We ran HSE06@PBE on Sr2ZnN2 in I4/mmm (+0.75% biaxial strain in the (001) plane) and found that its calculated VBM–CBM gap is 1.76 eV.